DFT results

Task: estimate the harmonic transition-state theory on RPBE//rev-vdW-DF2 result for the reaction CH3C(CH)(CH3)NH2* → CH3C(C)(CH3)NH2* + H* on Mo(110).
Answer: log₁₀ of the forward rate constant kf (s⁻¹) at 200 °C 9.8, log₁₀ of the forward rate constant kf (s⁻¹) at 300 °C 10.4, log₁₀ of the forward rate constant kf (s⁻¹) at 400 °C 10.9 and log10 kb (s⁻¹ per site, unit coverages) at 300 °C 5.0

Task: estimate the harmonic transition-state theory on r2SCAN+rVV10//rev-vdW-DF2 result for CCN_ads → C2_ads + N_ads on silicon-terminated tetragonal MoSi2(112) (remark: the same calculation in rev-vdW-DF2 missed its lab check on barriers; a much lower path may exist).
Answer: log₁₀ of the forward rate constant kf (s⁻¹) at 200 °C -6.6, log₁₀ of the forward rate constant kf (s⁻¹) at 300 °C -3.2 and log₁₀ of the forward rate constant kf (s⁻¹) at 400 °C -0.8

Q: What does harmonic transition-state theory on rev-vdW-DF2 give for CHC(ads) → C2(ads) + H(ads) on the Rh(111) surface (remark: this method missed its lab check on barriers)?
A: The log₁₀ of the forward rate constant kf (s⁻¹) at 200 °C is 0.6, the log₁₀ of the forward rate constant kf (s⁻¹) at 300 °C is 2.9, the log₁₀ of the forward rate constant kf (s⁻¹) at 400 °C is 4.5 and the log10 kb (s⁻¹ per site, unit coverages) at 300 °C is 6.9.

Q: What does harmonic transition-state theory on rev-vdW-DF2 give for cleavage of hydrogen from surface-bound CHOH, with COH and H both staying adsorbed, on Al3Ta(110) terminated by aluminum (remark: this method missed its lab check on barriers)?
A: The log₁₀ of the forward rate constant kf (s⁻¹) at 200 °C is 3.6, the log₁₀ of the forward rate constant kf (s⁻¹) at 300 °C is 5.5, the log₁₀ of the forward rate constant kf (s⁻¹) at 400 °C is 6.8 and the log10 kb (s⁻¹ per site, unit coverages) at 300 °C is 9.8.